Simulation summary

F_O in amorphous Ga-Zn oxide (Ga:Zn = 1:1), defect charge +1, fluoride anion with Ga–F and Zn–F bonds of 1.85 and 2.20 Å, respectively
functional: r²SCAN
remark: a learned potential made the glass
highest harmonic wavenumber of the defect's atoms, with the host held: 453 cm-1
Bader charge of that F: -0.79 e

nitrogen-on-oxygen substitutional defect in InGaZnO<sub>4</sub> (amorphous, low density, 4.75 g/cm³), charge -1, as a nitride ion, with N bonded to Ga at 1.89 Å, Ga at 1.91 Å, Zn at 1.99 Å, In at 2.22 Å
functional: r²SCAN
remark: a learned potential made the glass
highest harmonic wavenumber of the defect's atoms, with the host held: 700 cm-1
Bader charge of that N: -1.60 e

one added water molecule (whole or as two hydroxyls) in amorphous In-Ga oxide (In:Ga = 1:2), charge 0, as two hydroxyls, with O bonded to Ga at 1.86 Å, Ga at 2.09 Å, and O bonded to Ga at 1.89 Å, Ga at 2.07 Å
functional: r²SCAN
remark: a learned potential made the glass
highest harmonic wavenumber of the defect's atoms, with the host held: 3385 cm-1
mean Bader charge of that O: -1.31 e

a-In-Ga-Zn-O (In:Ga:Zn = 4:1:1) containing an O_i defect, charge -2, as an oxide ion, with O bonded to Ga at 1.94 Å, In at 2.14 Å, In at 2.14 Å
functional: r²SCAN
remark: a learned potential made the glass
highest harmonic wavenumber of the defect's atoms, with the host held: 536 cm-1
Bader charge of that O: -1.30 e

a-Ga<sub>2</sub>O<sub>3</sub> containing one excess H2O as molecular water or two hydroxyls, charge 0, as two hydroxyls, with O bonded to Ga at 1.90 Å, Ga at 1.97 Å, and O bonded to Ga at 1.91 Å, Ga at 2.02 Å
functional: r²SCAN
remark: a learned potential made the glass
highest harmonic wavenumber of the defect's atoms, with the host held: 3647 cm-1
mean Bader charge of that O: -1.27 e

interstitial F in non-crystalline In-Zn oxide of metal ratio In:Zn = 1:3, defect charge -1, fluoride anion with Zn–F bonds of 2.03 Å and 2.07 Å
functional: r²SCAN
remark: a learned potential made the glass
highest harmonic wavenumber of the defect's atoms, with the host held: 338 cm-1
Bader charge of that F: -0.80 e

N on O's site in amorphous In-Ga-Zn oxide (In:Ga:Zn = 2:1:1), charge -1, as a nitride ion, with N bonded to Ga at 1.84 Å, Ga at 1.87 Å, In at 2.02 Å
functional: r²SCAN
remark: a learned potential made the glass
highest harmonic wavenumber of the defect's atoms, with the host held: 782 cm-1
Bader charge of that N: -1.58 e

fluorine-on-oxygen substitutional defect in amorphous indium-gallium-zinc oxide (In:Ga:Zn molar ratio of 5:1:3), charge -1, as a fluoride ion, with two electrons trapped near it, with F bonded to Zn at 2.19 Å, Zn at 2.20 Å, In at 2.25 Å, In at 2.42 Å
functional: r²SCAN
remark: a learned potential made the glass; in a larger cell the conduction band may take its electrons
highest harmonic wavenumber of the defect's atoms, with the host held: 278 cm-1
Bader charge of that F: -0.81 e

F_O in amorphous In-Ga oxide (In:Ga = 2:1), defect charge +1, fluoride anion with Ga–F and In–F bonds of 1.88 and 2.47 Å, respectively
functional: r²SCAN
remark: a learned potential made the glass
highest harmonic wavenumber of the defect's atoms, with the host held: 419 cm-1
Bader charge of that F: -0.80 e

a-In-Ga-Zn-O (In:Ga:Zn = 2:1:3) containing an O_i defect, charge -2, as an oxide ion, with O bonded to Ga at 1.83 Å, Zn at 1.91 Å, Zn at 2.05 Å
functional: r²SCAN
remark: a learned potential made the glass
highest harmonic wavenumber of the defect's atoms, with the host held: 649 cm-1
Bader charge of that O: -1.30 e

nitrogen-on-oxygen substitutional defect in amorphous indium-gallium-zinc oxide (In:Ga:Zn molar ratio of 10:1:1), charge -1, as a nitride ion, with N bonded to In at 2.11 Å, In at 2.11 Å, In at 2.14 Å, In at 2.14 Å
functional: r²SCAN
remark: a learned potential made the glass
highest harmonic wavenumber of the defect's atoms, with the host held: 628 cm-1
Bader charge of that N: -1.54 e

chlorine-on-oxygen substitutional defect in amorphous indium-gallium-zinc oxide (In:Ga:Zn molar ratio of 1:2:1), charge +1, as a chloride ion, with Cl bonded to Zn at 2.33 Å, Ga at 2.52 Å, In at 2.52 Å
functional: r²SCAN
remark: a learned potential made the glass
highest harmonic wavenumber of the defect's atoms, with the host held: 287 cm-1
Bader charge of that Cl: -0.64 e